Crystal & Method & Result \\
\hline
gas-phase reaction MoOCl$_{4}$ + PH$_{3}$ → MoO(PH$_{2}$)Cl$_{3}$ + HCl & ωB97M-V//ωB97X-D3(BJ) & Eckart tunneling coefficient of the highest-lying transition state at 100 °C 2; Eckart tunneling coefficient of the highest-lying transition state at 200 °C 1.5; Eckart tunneling coefficient of the highest-lying transition state at 300 °C 1.3; Eckart tunneling coefficient of the highest-lying transition state at 400 °C 1.2 \\
the gas-phase protolysis RuOF4 + (CH3)2NNH2 → RuO(CH3N(CH3)NH)F3 + HF & ωB97M-V//ωB97X-D3(BJ) & Eckart tunneling coefficient of the highest-lying transition state at 100 °C 1; Eckart tunneling coefficient of the highest-lying transition state at 200 °C 1; Eckart tunneling coefficient of the highest-lying transition state at 300 °C 1; Eckart tunneling coefficient of the highest-lying transition state at 400 °C 1 \\
reaction of RhCl₃ with PH₃ to form Rh(PH₂)Cl₂ and HCl in the gas phase & ωB97M-V//ωB97X-D3(BJ) & Eckart tunneling coefficient of the highest-lying TS along the singlet reaction path at 100 °C 1; Eckart tunneling coefficient of the highest-lying TS along the singlet reaction path at 200 °C 1; Eckart tunneling coefficient of the highest-lying TS along the singlet reaction path at 300 °C 1; Eckart tunneling coefficient of the highest-lying TS along the singlet reaction path at 400 °C 1 \\
vapor-phase ligand metathesis of ReCl$_{5}$ with Zn(C$_{2}$H$_{5}$)$_{2}$ giving Re(C$_{2}$H$_{5}$)Cl$_{4}$ and Zn(C$_{2}$H$_{5}$)Cl & ωB97M-V//ωB97X-D3(BJ) (ωB97X-V for some structures) & Eckart tunneling coefficient of the highest-lying transition state at 100 °C 1; Eckart tunneling coefficient of the highest-lying transition state at 200 °C 1; Eckart tunneling coefficient of the highest-lying transition state at 300 °C 1; Eckart tunneling coefficient of the highest-lying transition state at 400 °C 1 \\